Crystal  Theory  Remark  Dissociation energy at 0 K [eV]
gas-phase dissociation ZnMe(SiH3)⁺ → Zn(SiH3) + CH3⁺  ωB97M-V//ωB97X-D3(BJ)  not checked against measurements  4.13